Simulation summary

Crystal	Case	Method	Remark	Adsorption energy (negative if bound) [eV]
tBuNH2 adsorbed on bare anatase TiO2(101)	coverage 0.86 per nm², intact	rev-vdW-DF2//r²SCAN+rVV10	-	-1.40
Hf(NMe2)4 adsorbed on fluorinated monoclinic HfO2(001), with 7.6 bridging F per nm²	molecular adsorption, coverage 0.95 nm⁻²	rev-vdW-DF2//r²SCAN+rVV10	not checked against measurements; one of several forms of this termination; the surface is metastable, as it has a lower form	-2.82